Computed values

HSE gives the (11-20) surface of BaAgP in P63/mmc (4.4 Å film) a computed band gap of 1.16 eV.
r2SCAN+rVV10 gives a ruthenium-on-germanium substitution (Ru_{Ge}) in hexagonal GeSb4Te7 (1 in 4) a unit-cell edge length a of 4.257 Å, a lattice parameter c of 24.04 Å, a ⟨d_NN⟩ (dopant site, 6-fold coordination) of 2.718 Å and a relative change in volume per atom of -1.019 %.
LDA gives tetragonal Al5RuTaTi in P4/mmm, No. 123 an electronic density of states near the Fermi level (within about 0.4 eV) of 0.638 states/eV per atom.
r²SCAN gives the (11-20) rhombohedral NdRbO2 surface in R-3m, No. 166 (3.6 Å film) (remark: doubtful) a computed band gap of 1.54 eV.
HSE gives the (11-20) trigonal V2Ta2CN3 surface in P3m1, No. 156 (7.8 Å film) a work function φ of 3.87 eV.
optB88-vdW gives Mn11Si5 in Pm-3m (remark: doubtful) an electronic density of states near the Fermi level (within about 0.4 eV) of 1.025 states/eV per atom, a near-E_F spin polarization of 54.58 % and a largest atomic spin magnetic moment of 2.199 Bohr magnetons.
GGA-PBEsol predicts that orthorhombic Ca3SiS in Imma, No. 74 has an E_form of -1.02 eV atom⁻¹.
r²SCAN gives the (11-20) surface of LaPtSbO6 in P312 (5.3 Å film) a γ_surf of 1.43 J m⁻².
PET-MAD-S 1.6 (machine-learned potential) predicts that orthorhombic SnSc4GeN in Cmcm, No. 63 has a Hill-averaged shear modulus G_H of 56.70 GPa, a Hill Young's modulus E_H of 140.5 GPa, a frequency of the highest optical mode at Γ in the computed cell of 561.9 cm^-1, a formation energy referenced to the I4/mmm phases of Sc4Sn2N and Sc4Ge2N of 19.15 meV atom⁻¹, a ν_H of 0.239 and a speed of sound (longitudinal, polycrystalline) of 5.907 km s⁻¹.
HSE predicts that a silver-on-magnesium substitution (Ag_{Mg}) in wurtzite MgSe (1 in 24) has a unit-cell edge length a of 4.249 Å, a lattice parameter c of 6.756 Å, a ⟨d_NN⟩ (dopant site, 4-fold coordination) of 2.632 Å and a relative change in volume per atom of 0.105 %.
vdW-DF3-opt2 predicts that tetragonal Zn2Pd2Ca in P4/mbm, No. 127 has an electronic density of states near the Fermi level (within about 0.4 eV) of 0.346 states/eV per atom.
LDA predicts that CuI3 in P-1 has an electronic density of states near the Fermi level (within about 0.4 eV) of 0.632 states/eV per atom.